Calculated properties

| Formula | Space group | System | Method | Remark | Result |
|---|---|---|---|---|---|
| VFe(1 1 0) | Pm-3m | - | r2SCAN | on (110), nearest to Fe | ΔE‡_diss from N2(g) (r²SCAN) 0.05 eV |
| Ti5Al11(1 1 8) | I-4m2 | - | r2SCAN | on (118), with the saddle 0.84 eV below the gas | ΔE‡_diss from N2(g) (r²SCAN) 0.00 eV |
| IrBe(1 1 0) | Pm-3m | - | r2SCAN | on (110), next to Be and Ir | ΔE‡_diss from N2(g) (r²SCAN) 0.83 eV; N2 dissociated-state energy with the fragments next to each other (r2SCAN meta-GGA) -0.78 eV |
| eta2-CuAl(0 1 0) | - | - | r2SCAN | on (010), nearest to Al | ΔE‡_diss from N2(g) (r²SCAN) 1.06 eV; N2 dissociated-state energy with the fragments next to each other (r2SCAN meta-GGA) -0.71 eV |
| Na2AgIn3(1 0 0) | Pmm2 | - | r2SCAN | on the first side of (100), next to In and Na | ΔE‡_diss from N2(g) (r²SCAN) 3.24 eV; energy barrier for N2 dissociation from the molecularly adsorbed state (r²SCAN) 3.37 eV; ETS(N2 dissociation, r²SCAN) 3.242 eV; N2 dissociated-state energy with the fragments next to each other (r2SCAN meta-GGA) 2.30 eV |
| Fe5Be | Cmmm | (131) surface | r2SCAN | on (131), next to Fe | ΔE‡_diss from N2(g) (r²SCAN) 0.15 eV; energy barrier for N2 dissociation from the molecularly adsorbed state (r²SCAN) 1.17 eV; ETS(N2 dissociation, r²SCAN) 0.148 eV; N2 dissociated-state energy with the fragments next to each other (r2SCAN meta-GGA) -1.47 eV |
| La6Sn3O2(0 0 1) | I4/mmm | - | r2SCAN | on (001), next to La and Sn | ΔE‡_diss from N2(g) (r²SCAN) 0.76 eV; N2 dissociated-state energy with the fragments next to each other (r2SCAN meta-GGA) -1.36 eV |
| SrCu2Al3(10-10) | P6/mmm | - | r2SCAN | on the SrAl side of (10−10), next to Al and Sr | ΔE‡_diss from N2(g) (r²SCAN) 0.76 eV |